Simulation summary

Calculations on the etch step (*O)2SiF2 + F(g) → (*O)SiF3 + *O• (F• breaking the Si-O back bond, from the Si side) on amorphous SiO$_2$ (4.1 F nm⁻²) (site with one Si atom initially bonded to two F (1.56, 1.58 Å) and two O (1.60, 1.61 Å), 1.45 nm² surface cell) with HSE06-D3(BJ)//r2SCAN+rVV10 with a CCSD(T) cluster correction (remark: this method missed its lab check on barriers; one patch of a glass that a learned potential made; one site of one small amorphous model; semilocal DFT tends to lower or remove radicals' barriers; the saddle covers only a later part of the step; the surface is metastable, as it has a lower form) yield an activation barrier (from the start of the path) of -0.08 eV, a transition-state energy (relative to the separated reactants) of 0.17 eV and an overall barrier (largest rise from any state to a later one) of 0.26 eV.
Calculations on the reaction SiH4(g) + H* → SiH3* + H2(g) (exchange with a surface group; the molecule's Si atom gives one of its own H atoms to the leaving group, and takes the surface's) at a surface Si atom on H-covered Si(110) (1.25 nm² cell) with rev-vdW-DF2//r2SCAN+rVV10 (remark: not checked against measurements) yield an activation barrier (from the adsorbed state) of 2.23 eV, a transition-state energy (relative to the separated reactants) of 2.08 eV, a reverse barrier (from the adsorbed products) of 2.21 eV and an overall barrier (largest rise from any state to a later one, desorption included) of 2.23 eV.